Computed values

Fe<sub>2</sub>O<sub>3</sub> (#167), +1% uniaxial strain along [1-100]; CHGNet 0.3.0 (machine-learned potential); energy relative to the unstrained cell 0.459 meV/atom; uniaxial stress, positive in tension 1.362 GPa
rock-salt ZnO (Fm-3m); DFT (PBEsol); theoretical smallest direct gap 2.217 eV; vs measured: ZnO (P63mc): band gap = 3.37 eV (300 K)
ordered MoSe<sub>1.25</sub>S<sub>0.75</sub> (#8), +1% uniaxial strain along [010]; GFN1-xTB (tight binding); volume 19.3 Å³/atom
rocksalt SrSe, +1% biaxial strain in the (001) plane; PBE0; theoretical smallest direct gap 4.488 eV; vs measured: unstrained SrSe (NaCl structure, Fm-3m): smallest direct gap = 4.47 eV (2 K, at X)